Compound  Space group  System  Theory  Result
Cu₂RhIrMo₄  P4/mmm, no. 123  (001) plane strained biaxially by -1.5%  HSE06  volume 14 Å³ per atom
SbGa₂Al₄P₇  Imm2, no. 44  -  PBEsol  density of states within about 0.4 eV of the Fermi level 0.206 states/eV per atom